Simulation summary

| formula | symmetry | method | remark | result |
|---|---|---|---|---|
| Ba2AuO2Br | R-3m | r2SCAN | - | r2SCAN gap without the coupling 2.57 eV |
| CaYAl3O7 | P2_1 | r2SCAN | - | formation energy -3.43 eV/atom |
| ZrVZn4 | F-43m | r2SCAN | - | site moments (V) 2.53 μB |
| CaCu4Au | F-43m | r2SCAN | - | mean Bader basin volume (Ca) 11.8 Å³; mean Bader basin volume (Cu) 13.6 Å³; mean Bader basin volume (Au) 22.6 Å³ |
| Rb2LiNd(BO3)2 | Pbcm | HSE06 | 4f levels left out | theoretical band gap 6.05 eV |
| ZrRuSn | P-62m | r2SCAN | - | bulk modulus 163 GPa |
| Sc2S | P4/nmm | HSE06 | - | sizes of the largest moments within atomic spheres (Sc) 0.19 μB |
| NbPd6Cu | P4/mmm | r2SCAN | - | resistivity times mean free path along worst axis 14.5 ×10⁻¹⁶ Ω m² |
| NpPu2F11 | Ibam | r2SCAN+U | - | plasma frequency 0.37 eV; rms Fermi velocity 0.48 ×10⁵ m/s; resistivity times mean free path 187 ×10⁻¹⁶ Ω m²; lowest plasma frequency 0.03 eV; highest plasma frequency 0.58 eV; resistivity times mean free path along best axis 81.6 ×10⁻¹⁶ Ω m² |
| Rh12ZnB6 | Im-3 | r2SCAN | - | formation energy -0.32 eV/atom |
| CrCo2Ni9 | P4/mmm | r2SCAN | - | interband ε2 (0.5 eV) 74; interband ε2 (0.75 eV) 79; interband ε2 (1 eV) 59; interband ε2 (1.25 eV) 51; interband ε2 (1.5 eV) 39; interband ε2 (2 eV) 25 |
| Sr3Nb2O8 | R-3m | HSE06 | - | theoretical least direct gap 5.86 eV; theoretical band gap with spin-orbit coupling 5.83 eV |
| La2MgPd2 | P4/mbm | r2SCAN | - | permittivity at 633 nm (ε1) -4.6; permittivity at 633 nm (ε2) 12 |
| Tl3Sr2BiO8 | R3m | r2SCAN with spin–orbit coupling | - | valence spin splitting 16 meV; conduction spin splitting 33 meV; conduction spin splitting coefficient α 0.42 eV Å |
| C14H12CuN6NiO2 | C2/c | r2SCAN+rVV10 | - | electron mass (at 13° from the normal to the bc plane) 11 m_e |
| Ba3SeO6 | R-3 | HSE06 | - | theoretical least direct gap 4.67 eV; theoretical band gap with spin-orbit coupling 4.67 eV |
| CsK2Yb(PO4)2 | P-3m1 | r2SCAN | - | other spins edge below the valence band top 0.14 eV; other spins edge above the conduction band bottom 4.80 eV |
| Co2Pt2O7 | Fd-3m | r2SCAN+U | - | log moment slope with log volume 1.01; hydrostatic bulk modulus 171 GPa |
| Hf2CoSi2 | C2/m | r2SCAN | - | plasma frequency 1.59 eV; rms Fermi velocity 2.28 ×10⁵ m/s; resistivity times mean free path 49.4 ×10⁻¹⁶ Ω m²; lowest plasma frequency 1.36 eV; highest plasma frequency 1.88 eV; resistivity times mean free path along best axis 38.2 ×10⁻¹⁶ Ω m² |
| Y2Zr5Ir3 | Cmc2_1 | r2SCAN | - | mean Bader charge (Y) 1.45 e; mean Bader charge (Zr) 1.19 e; mean Bader charge (Ir) -2.95 e |
| Rb4OBr2 | I4/mmm | r2SCAN+rVV10 | - | gap slope with pressure -27.3 meV/GPa; theoretical gap slope with log volume 0.47 eV; theoretical least direct gap slope with log volume 0.47 eV; hydrostatic bulk modulus 17.2 GPa |
| K3TlBi2S6 | C2/m | r2SCAN+rVV10 | - | formation energy -0.88 eV/atom |
| Fr6I5Br | C2/m | r2SCAN+rVV10 | - | mean Bader basin volume (Fr) 47.6 Å³; mean Bader basin volume (I) 63.5 Å³; mean Bader basin volume (Br) 50.5 Å³ |
| Fe6AlGe | P4/mmm | r2SCAN | - | field gradient Vzz (Al) 0.12 ×10²¹ V/m²; field gradient's asymmetry (Al) 0.00; quadrupole coupling size (Al) 0.408 MHz; highest NQR line (Al) 0.122 MHz; field gradient Vzz (Ge) 0.63 ×10²¹ V/m²; field gradient's asymmetry (Ge) 0.00 |